Computed values

substrate-free HfO2 film 6 cation layers thick, cut parallel to the (001) plane of the monoclinic P21/c crystal, 2 NH3(ads) per side per cell, cell area 26 Å²; r2SCAN+rVV10 (remark: not checked against measurements); average nearest-neighbour bond length in cation plane 1 counted inwards from the surface (mean of upper and lower faces) 2.138 Å; average nearest-neighbour bond length in cation plane 2 counted inwards from the surface (mean of upper and lower faces) 2.124 Å; average nearest-neighbour bond length in cation plane 3 counted inwards from the surface (mean of upper and lower faces) 2.125 Å
a free-standing (001) film of 12 cation layers cut from polar orthorhombic (Pca21) Hf0.5Zr0.5O2, polar axis c, Hf and Zr in alternate planes, with 1 × (OH⁻ added on the positive face and H⁺ added on the negative face) per 26 Å² cell; r2SCAN+rVV10 (remark: not checked against measurements); average bond length in cation layer 1 from the positive polar surface 2.086 Å; average bond length in cation layer 2 from the positive polar surface 2.143 Å; average bond length in cation layer 3 from the positive polar surface 2.141 Å; average bond length in cation layer 4 from the positive polar surface 2.140 Å; average bond length in cation layer 5 from the positive polar surface 2.140 Å; average bond length in cation layer 6 from the positive polar surface 2.140 Å
a free-standing (001) film of 4 cation layers cut from polar orthorhombic (Pca21) ZrO2, polar axis c, with 2 H2O taken up on each face and 1 × (H⁺ taken off on the positive face and H⁺ added on the negative face) per 27 Å² cell; r2SCAN+rVV10 (remark: not checked against measurements); average bond length in cation layer 1 from the positive polar surface 2.147 Å; average bond length in cation layer 2 from the positive polar surface 2.149 Å; average bond length in cation layer 3 from the positive polar surface 2.149 Å; average bond length in cation layer 4 from the positive polar surface 2.147 Å
(110) slab in vacuum with 3 cation layers cleaved from bulk α-PbO2-type TiO2 (space group Pbcn), bare slab, Miller indices for a 4.5 × 5.5 × 4.9 Å cell; r2SCAN+rVV10 (remark: not checked against measurements); average nearest-neighbour bond length in cation plane 1 counted inwards from the surface (mean of upper and lower faces) 1.906 Å; average nearest-neighbour bond length in cation plane 2 counted inwards from the surface (mean of upper and lower faces) 1.938 Å